Simulation summary

PbSn5S2Se4 (C2/m)
functional: DFT-LDA
remark: doubtful: it includes the strain energy of another functional's geometry
energy of mixing from Pb3SSe2 and Sn3SSe2 in the Immm structure: -0.368 meV/atom

Sn3Pb3S2Se4 (C2)
functional: HSE06 hybrid DFT
remark: doubtful: it includes the strain energy of another functional's geometry
energy of mixing from Pb3SSe2 and Sn3SSe2 in the Immm structure: 18.46 meV/atom